When a V atom (in Cl2OV; bonded to O and 2 Cl, and to 3 O of the surface) of the adsorbed product of the step O-H* + VOCl3 → O-VOCl2* + HCl on (0001)-oriented α-Al<sub>2</sub>O<sub>3</sub> with its surface hydroxylated to 15.3 bridging OH per nm² (coverage = 0.73/nm2) is calculated with HSE06 ΔSCF on r2SCAN+rVV10 geometries (remark: its lab check passed, but had no case like this; its calibration, in a metal, may not carry over; the product may have lower forms; less sure, as electrons probably drifted into a level that the hole pulls down; less sure for a transition metal in a compound), the V 2p3/2 core-level binding energy (CLBE, from the surface's pre-adsorption vacuum level, aligned to one measured peak) is 521.32 eV.